First-principles data

r2SCAN on HSE06 geometries predicts that the point defect Cu_{Ga} in gallium mononitride (charge 0, spin 1, about Cs symmetry, nucleus: Ga with 4 N at 1.94 to 1.96 Å, 3.19 Å from the atom with the most spin, mean of 2 alike) has a ⁶⁹Ga quadrupole coupling constant of 5.63 MHz and a spin density integrated over the atom's Voronoi cell of 0.000 electrons.